First-principles data

r2SCAN meta-GGA predicts that Sm₃Cu₄Ge₄ in #71 (remark: 4f moments left out) has a net moment of 0.00 μB per atom. r2SCAN meta-GGA gives Pd₃Bi₂P in #36 a net moment of 0.00 μB per atom. r2SCAN meta-GGA gives Ba₂PtAg in #59 a net moment of 0.00 μB per atom. r2SCAN meta-GGA predicts that U2SbAs3 in P-4m2 has a net moment of 0.00 μB per atom. r2SCAN+rVV10 gives Ba₂SmInTe₅ in #36 (remark: 4f moments left out) a net moment of 0.00 μB per atom. r2SCAN meta-GGA gives Zn₄B₆O₁₃ in #217 a net moment of 0.00 μB per atom. r2SCAN meta-GGA gives LaRhIn in #189 a net moment of 0.00 μB per atom. r2SCAN meta-GGA gives Cd₂(SO₃)(SO₄) in #6 a net moment of 0.00 μB per atom.